BaCu₂As₂O₈ (P-1, no. 2); r2SCAN; gap slope with pressure 1.2 meV/GPa; calculated gap slope with log volume -0.05 eV; calculated least direct gap slope with log volume -0.09 eV; log moment slope with log volume 0.04; hydrostatic bulk modulus 45.9 GPa
CuZnRhF6 (P42nm); r2SCAN; gap slope with pressure 15.6 meV/GPa; calculated gap slope with log volume -1.70 eV; calculated least direct gap slope with log volume -2.20 eV; hydrostatic bulk modulus 109 GPa
AgSbF₄ (I4₁md, no. 109); r2SCAN; gap slope with pressure -89.9 meV/GPa; calculated gap slope with log volume 2.93 eV; calculated least direct gap slope with log volume 1.79 eV; hydrostatic bulk modulus 32.6 GPa
Ba2AlSbSe5 (Cmc21); r2SCAN+rVV10; gap slope with pressure -23.0 meV/GPa; calculated gap slope with log volume 0.94 eV; calculated least direct gap slope with log volume 0.07 eV; hydrostatic bulk modulus 40.9 GPa
YCaON (P4/mmm, no. 123); r2SCAN; gap slope with pressure -13.5 meV/GPa; calculated gap slope with log volume 1.92 eV; calculated least direct gap slope with log volume 1.92 eV; hydrostatic bulk modulus 143 GPa
MnZnP₂O₇ (P-1, no. 2); r2SCAN+U; gap slope with pressure 26.4 meV/GPa; calculated gap slope with log volume -3.35 eV; calculated least direct gap slope with log volume -3.31 eV; log moment slope with log volume 0.01; hydrostatic bulk modulus 127 GPa
Cr₂MgTe₄ (Fd-3m, no. 227); r2SCAN+rVV10; gap slope with pressure -6.8 meV/GPa; calculated gap slope with log volume 0.37 eV; calculated least direct gap slope with log volume -1.91 eV; log moment slope with log volume 0.57; hydrostatic bulk modulus 54.8 GPa
YSeO₃F (P2₁/m, no. 11); r2SCAN; gap slope with pressure -143 meV/GPa; calculated gap slope with log volume 7.96 eV; calculated least direct gap slope with log volume 6.46 eV; hydrostatic bulk modulus 55.7 GPa
Sr2Ni(SeO3)2Cl2 (P21/c); r2SCAN+U; gap slope with pressure 27.9 meV/GPa; calculated gap slope with log volume -1.63 eV; calculated least direct gap slope with log volume -1.70 eV; log moment slope with log volume -0.02; hydrostatic bulk modulus 58.5 GPa
ThSe₂Br₂ (C2/m, no. 12); r2SCAN+rVV10; gap slope with pressure -198 meV/GPa; calculated gap slope with log volume 3.20 eV; calculated least direct gap slope with log volume 2.87 eV; hydrostatic bulk modulus 16.1 GPa
RhOF (Pmmn, no. 59); r2SCAN+rVV10; gap slope with pressure -11.1 meV/GPa; calculated gap slope with log volume 0.76 eV; calculated least direct gap slope with log volume 0.76 eV; hydrostatic bulk modulus 68.1 GPa
Bi2WO6 (Aea2); r2SCAN; gap slope with pressure -90.7 meV/GPa; calculated gap slope with log volume 6.25 eV; calculated least direct gap slope with log volume 6.25 eV; hydrostatic bulk modulus 68.9 GPa